TiHf2NbC2 (space group Pm, no. 6)
functional: HSE06
computed band gap: 0.0 eV

Sc3O4Br (space group P4/mmm, no. 123)
functional: PBEsol
computed band gap: 1.6 eV

ZnSiN2 (space group P3m1)
functional: mTASK
computed band gap: 1.9 eV

ZnRh2In (space group Fm-3m, no. 225), in the LiRh2In lattice
functional: r²SCAN
computed band gap: 0.0 eV

cubic antiperovskite Ca3SnO
functional: HSE06
computed band gap: 0.4 eV

Mg2CdZnO4 (space group Amm2, no. 38)
functional: PBEsol
computed band gap: 1.3 eV

BaCdOPo (space group P6_3mc, no. 186), (10-10)-plane biaxial strain: +1.5%
functional: PBEsol
computed band gap: 0.6 eV

Sn3TeS3Se2 (space group Cm)
functional: LDA
computed band gap: 0.0 eV